Ni2SiO4 [Fd-3m], (211) surface | r2SCAN+U | surface formation energy 2.04 J m⁻²
Sc5Sb4Se [I4/m] | r²SCAN | average volume per atom 24.5 A^3/atom
KSr2Ir [R-3m] | r2SCAN+rVV10 | bulk elastic modulus 12 GPa
SrBe11As2P6 [I-4m2], temperature: 300 | r2SCAN+rVV10 | κL (avg., isotopically pure, 300 K, r2SCAN-BTE) 9.02 W/(m·K) | four-phonon (4ph) share of scattering among the phonons responsible for heat transport at room temperature from the Peierls–Boltzmann equation in r2SCAN 9.1 % | r2SCAN BTE mean free path Λ50 at 50% thermal conductivity accumulation at room temperature 13.9 nm
sillenite-type Bi12TiO20(301) | r²SCAN | surface formation energy 0.60 J m⁻²
TiO2 [Pbcn], (012) surface | r²SCAN | surface formation energy 1.08 J m⁻²; vs measured: TiO2 (rutile, P42/mnm): mean surface energy 2.2 J/m² (anhydrous surface)
Dy4ScS7 [C2/m] | r2SCAN+rVV10 | shear modulus G 46 GPa | elastic modulus (E) 117 GPa
Rb2WSeO6 [P213], temperature: 300 | Boltzmann equation in PET-MAD, on a structure that the potential relaxed and DFT didn't | average phonon broadening relative to mode frequency at room temperature from the BTE with a machine-learning force field 20.74 %
MgGeTeO6 [P312] | HSE | computed electronic band gap 4.70 eV
Cs2BaSb [F-43m] | r²SCAN | spectral width of the transparent region above the lowest plasmon frequency 0.00 eV | width of the hyperbolic energy window 0.00 eV | CIELAB chroma 15 | CIELAB L* 61 | colour coordinate a* -5 | b* -14
CuAu2NbTe4 [P-42m], temperature: 600, bands: hse06, carriers: electrons, doping: 19 | phonons at Γ and the response to a field (r2SCAN) | static relative permittivity supplied to AMSET 10.2 | effective energy of the polar optical phonons 12 meV
V2O5 [C2/m] | perturbation theory (r2SCAN) | high-frequency dielectric constant ε∞ used in the AMSET calculation 5.3
BaPd2Al2 [I4/mmm] | r²SCAN | width of the hyperbolic energy window 0.00 eV | CIELAB chroma 23 | CIELAB L* 85 | colour coordinate a* -3 | b* 23 | smallest principal plasma frequency ħω_p 4.68 eV
BiCuTeSe [R3m] | GGA-PBEsol | shear modulus G 18 GPa | elastic modulus (E) 48 GPa
NaTl6In7S14 [R-3], temperature: 300 | r²SCAN | r2SCAN Boltzmann-transport lattice thermal conductivity κl along the best-conducting direction at room temperature 0.95 W/(m·K) | κL (avg., isotopically pure, 300 K, r2SCAN-BTE) 0.86 W/(m·K) | four-phonon (4ph) share of scattering among the phonons responsible for heat transport at room temperature from the Peierls–Boltzmann equation in r2SCAN 19.3 % | r2SCAN BTE mean free path Λ50 at 50% thermal conductivity accumulation at room temperature 5.4 nm | κL along a at room temperature (BTE, r2SCAN) 0.95 W/(m·K) | lattice thermal cond. κ_latt ∥ b (T = 300 K, r2SCAN, Boltzmann eq.) 0.95 W/(m·K)
Hf2BeB [Amm2] | GGA-PBEsol | average volume per atom 13.8 A^3/atom
MgTiON [P4/mmm] | r²SCAN | E_form -2.25 eV per atom
Y3AlB [Pm-3m] | GGA-PBEsol | shear modulus G 38 GPa | elastic modulus (E) 96 GPa
α-CaF2(111) | r²SCAN | surface formation energy 0.49 J m⁻²; vs measured: surface energy 0.45 J/m² (fluorite, single crystal, (111) face, cleavage)
CrMnSi4 [F222] | r²SCAN | highest magnetic moment on any atom 1.04 μ_B | saturation magnetization 0.00 T | absolute DOS spin polarization at EF 0.00 % | energy change from FM to the most stable non-FM ordering -30 meV per magnetic atom
ottemannite Sn2S3 [Pnma] | Boltzmann equation in r2SCAN+rVV10 | coherence fraction κC/(κP + κC) at room temperature from r2SCAN BTE calculations 7.77 % | r2SCAN Boltzmann-transport lattice thermal conductivity anisotropy (highest/lowest direction) at room temperature 5.83 | worst-direction phonon thermal conductivity kph at room temperature (Boltzmann transport, r2SCAN) 0.77 W/(m·K) | average phonon broadening relative to mode frequency at room temperature from the BTE with the r2SCAN functional 2.36 % | isotropically averaged lattice contribution to the thermal conductivity at room temperature (vdW-corrected r2SCAN) 2.09 W/(m·K)
LiBa4AgRe2N8 [Pm] | r2SCAN with the gap of HSE06, with independent particles | film extinction coefficient at 193 nm 1.24 | Re(ñ) of the film at 193 nm 2.21
NaInSn3Ge2 [C2] | r²SCAN | magnetic moment 0.00 μ_B/atom
NaCd12In [Ima2] | r²SCAN | magnetic moment 0.00 μ_B/atom